Simulation summary

Hf5NSi3 [P6_3/mcm, #193] / DFT (r2SCAN) / rigidity modulus: 121 GPa / tensile modulus: 295 GPa
O4WZr [I4_1/amd, #141] / r2SCAN+rVV10 / rigidity modulus: 138 GPa / tensile modulus: 357 GPa